Calculated properties

1. Ir2Sn2SeS (P-1, triclinic), 4 + 4 superlattice: DFT (PBEsol) computed energy band gap 0.6 eV
2. Ca2Al2Ga2SnGe (Cmm2), 2 + 2 superlattice: DFT-LDA computed energy band gap 0.0 eV
3. SrCaGe2N2 (P4mm), 1 + 1 superlattice: HSE06 hybrid DFT computed energy band gap 0.0 eV
4. Hf2WAl2Ga (C2/m, monoclinic): rSCAN computed energy band gap 0.0 eV
5. LaYCd6 (P4/mmm, tetragonal), 3 + 3 superlattice: HISS computed energy band gap 0.0 eV
6. Co2Cu (I4/mmm, tetragonal): PBEsol+DMFT computed energy band gap 0.0 eV
7. PTeS2 (P1): HSE06 hybrid DFT computed energy band gap 1.9 eV
8. NaAgCdSeS (P3m1, trigonal), 3 + 3 superlattice: r2SCAN-L (remark: doubtful: the gap is so narrow that the bands may be crossed or inverted) computed energy band gap 0.1 eV
9. RhAl4 (I4/m): r2SCAN meta-GGA computed energy band gap 0.0 eV
10. Nb6TeS (F4132, cubic), 2 + 2 superlattice: r2SCAN+SOC computed energy band gap 0.0 eV
11. AgCuGa2Se2Te2 (C2, monoclinic): HSE06 hybrid DFT computed energy band gap 1.2 eV
12. BaSrIn2Sn2H2 (Pc, monoclinic), 2 + 2 superlattice: HSE06 hybrid DFT computed energy band gap 0.8 eV
13. LaZnAlGaGe (P4mm, tetragonal), 1 + 1 superlattice: MS1 computed energy band gap 0.0 eV
14. Gd2Ir3Rh3C2 (R-3m, rhombohedral), 1 + 1 superlattice: r2SCAN meta-GGA computed energy band gap 0.0 eV
15. CaMgSbI, two-dimensional crystal: GW (G0W0@r2SCAN) computed energy band gap 2.9 eV
16. Au2NiGa (I4/mmm, tetragonal): DFT-LDA computed energy band gap 0.0 eV